Calculated properties

clean TiN(100), C atom (bonded to 3 H and Zn; one of 2 alike) of intact adsorbed ZnMe2, coverage 0.86 per nm²; r2SCAN on r2SCAN+rVV10 geometries; Bader charge of C (ground state): -0.38 e
diamond(111), with one H on each top C atom, surface C atom (bonded to 3 C, and to Hf of the adsorbate; 0.1 Å above the adsorbate-free surface's top heavy atom) beside the adsorbed product of the step C-H* + HfCl4 → C-HfCl3* + HCl, coverage 1.14 per nm²; r2SCAN on r2SCAN+rVV10 geometries (remark: the product may have lower forms); Bader charge of C (ground state): -0.43 e; Bader charge of C (with the core hole, counting its charge): -1.13 e
4H-SiC, Ag<sub>i</sub>, 4H polytype, charge +1; r2SCAN; Bader charge of C (mean over 3 atoms 2.1 Å from the defect's centre): -2.50 e; Bader charge of Si (mean over 3 atoms 2.3 Å from the defect's centre): 2.60 e; Bader charge of Si (mean over 2 atoms 2.4 Å from the defect's centre): 2.66 e; Bader charge of Si (one atom 2.5 Å from the defect's centre): 2.67 e; Bader charge of C (mean over 3 atoms 2.5 Å from the defect's centre): -2.62 e; Bader charge of C (mean over 3 atoms 3.7 Å from the defect's centre): -2.73 e
bare Co(0001), C atom (bonded to 3 F and C) of intact adsorbed CF3COOH, coverage 1.19 per nm²; r2SCAN on r2SCAN+rVV10 geometries; Bader charge of C (ground state): 1.85 e; Bader charge of C (with the core hole, counting its charge): 0.84 e; adsorbate's gain of Bader electrons with the core hole (which overstates the charge transfer): 0.61
Ru(0001) with a quarter monolayer of atomic oxygen adsorbed at hcp hollows in a (2×2) arrangement, C atom (bonded to 3 C) of intact adsorbed Pt(MeCp)Me3, coverage 0.99 per nm²; r2SCAN on r2SCAN+rVV10 geometries (remark: partly dissociated, with a bond stretched by over 18%); Bader charge of C (ground state): 0.01 e; adsorbate's gain of Bader electrons with the core hole (which overstates the charge transfer): 0.84
pristine (10-10) facet of β-phase Si<sub>3</sub>N<sub>4</sub>, C atom (bonded to 2 H, C and O) of intact adsorbed EtOH, coverage 0.76 per nm²; r2SCAN on r2SCAN+rVV10 geometries (remark: a bond of the surface opens; less sure, as electrons probably drifted into a level that the hole pulls down); Bader charge of C (with the core hole, counting its charge): -0.62 e; adsorbate's gain of Bader electrons with the core hole (which overstates the charge transfer): 0.19
bare Ir(111) slab, C atom (bonded to H and 2 C, and to Ir of the surface; C-C 1.45 to 1.50 Å, C-surface Ir 2.18 Å) of intact adsorbed Ir(acac)3, coverage 0.63 per nm²; r2SCAN on r2SCAN+rVV10 geometries; Bader charge of C (ground state): -0.11 e; Bader charge of C (with the core hole, counting its charge): -1.09 e; adsorbate's gain of Bader electrons with the core hole (which overstates the charge transfer): 0.83
chlorinated m-HfO<sub>2</sub>(-111) slab with Cl densities of 2.3 nm⁻² (terminal) and 6.9 nm⁻² (bridging), C atom (bonded to H and 2 O) of intact adsorbed HCOOH, coverage 0.76 per nm²; r2SCAN on r2SCAN+rVV10 geometries (remark: less sure, as electrons probably drifted into a level that the hole pulls down); Bader charge of C (with the core hole, counting its charge): 0.54 e; adsorbate's gain of Bader electrons with the core hole (which overstates the charge transfer): 0.34
SiO<sub>2</sub>(101) (α-cristobalite, single SiOH: 4.9 nm⁻²), C atom (in CH5GaN; bonded to 3 H and Ga) of the adsorbed product of the step O-GaMe2* + NH3 → O-GaMe(NH2)* + CH4 (earlier: GaMe3 binds at O-H and loses Me as CH4), coverage 0.61 per nm²; r2SCAN on r2SCAN+rVV10 geometries (remark: the product may have lower forms); Bader charge of C (ground state): -0.37 e; Bader charge of C (with the core hole, counting its charge): -1.21 e; adsorbate's gain of Bader electrons with the core hole (which overstates the charge transfer): 0.14
pristine CoSi<sub>2</sub>(111) terminated by a complete Si–Co–Si triple layer, C atom (bonded to 3 H and C; one of 3 alike) of intact adsorbed tBuOH, coverage 0.91 per nm²; r2SCAN on r2SCAN+rVV10 geometries; Bader charge of C (ground state): 0.01 e; range of the initial-state C 1s shifts over the like atoms (highest less lowest): 0.30 eV
monoclinic ZrO2 in P21/c, C on O's site next to C on O's site, charge 0, on the O site with 4 Zr at 2.15 to 2.27 Å and the O site with 3 Zr at 2.05 to 2.16 Å, atom: C with 1 C at 1.37 Å and 4 Zr at 2.16 to 2.52 Å, part of the defect; r2SCAN; Bader charge of C (ground state): -1.12 e